Computed values

At the PET-MAD-S 1.6 (machine-learned potential) level, Sc<sub>3</sub>In<sub>2</sub>GaN<sub>6</sub> (scandium indium gallium nitride) (space group #156) shows a compression modulus of 139 GPa.